DFT results

the gas-phase dissociative ionization e⁻ + AlMe2(NSi2H6) → AlMe2 + NSi2H6⁺ (rearranged) + 2 e⁻ by CCSD(T)//ωB97X-D3(BJ) (remark: not checked against measurements) → minimum energy thermochemically required for the reaction at 0 K 10.81 eV
ionizing electron–RhF(NH2) collision in the gas phase that yields the RhF cation, a neutral NH2 fragment and 2 free electrons by ωB97M-V//ωB97X-D3(BJ) (remark: not checked against measurements; a ground state's spin is unsure) → minimum energy thermochemically required for the reaction at 0 K 11.85 eV